DFT results

According to ωB97X-D3(BJ), the gas-phase ligand exchange RuF5 + GeH4 → RuHF4 + GeH3F has a Ru-H bond length in the first product (bond formed by the reaction) of 1.55 Å, a first-product Mayer bond order for the newly created Ru–H bond of 0.93, a Hirshfeld charge of Ru in the first product of 0.88 e, a d(Ge–F) of the new bond in the second product of 1.75 Å, a Ge–F Mayer bond order in the second product (new bond) of 0.92 and a Ge Hirshfeld charge (product 2) of 0.41 e.